Computed values

Compound  Space group  Case  Method  Remark  Result
monoclinic Hf1 Nb3 Si4  Pm, No. 6  -  PBEsol  -  electronic DOS in a window of about ±0.2 eV centered on the Fermi energy 0.528 states/eV per atom
monoclinic Nb1 Re1 V2 Zr2  C2/m, No. 12  +3% biaxial strain in the (010) plane  PBE  -  electronic DOS in a window of about ±0.2 eV centered on the Fermi energy 1.153 states/eV per atom; E_strained − E_unstrained 20.09 meV/atom; mean in-plane stress (negative in compression) 5.566 GPa
In1 S3 Sb1  -  ultrathin sheet  PBE  -  ionization potential (IP) 6.01 eV
Ni2Pt  Immm  -  PBE  -  calculated E_gap 0.00 eV
monoclinic Hf1 O4 Si1  P2_1/c, No. 14  -  PBE  -  mean bond length between the Hf site and its 6 nearest neighbours 2.085 Å
monoclinic O5 Ta1 V1  P2/m, No. 10  -  PBEsol+U  -  calculated smallest direct gap 0.838 eV
hexagonal H1 Se1 Y1  P-6m2, No. 187  -1.2% uniaxial strain along [11-20]  PET-OMAD-S+D3(BJ) (machine-learned potential)  -  E_strained − E_unstrained 1.246 meV/atom; uniaxial normal stress (compression negative) -2.177 GPa
ZrWO4  P4/mmm  -  PBEsol  -  electronic DOS in a window of about ±0.2 eV centered on the Fermi energy 0.583 states/eV per atom
hexagonal graphite (C)  -  +0.5% biaxial strain in the (0001) plane  rev-vdW-DF2  -  strain component in the direction normal to (0001) 0.099 %
tetragonal Al3 Ga1 Sb4  I-42m, No. 121  -  LDA  -  crystallographic density D_x 4.635 g/cm^3; average nearest-neighbor distance 2.640 Å; lattice constant a 6.114 Å; c-axis lattice parameter 24.45 Å
orthorhombic N2 Nb1 Ta1  Imm2, No. 44  -  revPBE  -  softest optical mode frequency at q = 0 (negative if unstable) 187.0 cm-1
stannite Cu2CdSnTe4  -  at 1 GPa  PET-OMAD-S (machine-learned potential)  -  mean atomic volume 29.0 Å³/atom
Hf3CN2  Immm  -  PET-OMat-S (machine-learned potential)  without LO-TO splitting  highest Γ-point phonon frequency 603 cm-1
Hf1 Se4 Zr1  -  ultrathin sheet, +1% biaxial strain in its plane  PET-OMAD-S (machine-learned potential)  -  E_strained − E_unstrained 1.691 meV/atom; avg. in-plane σ_2D (tension > 0) 0.670 N/m
rhombohedral Al1 La2 O6 Ru1  R-3, No. 148  -  PBE  -  mean atomic volume 11.9 Å³/atom
TaVRu2  P4/mmm  -  PBE  -  calculated E_gap 0.00 eV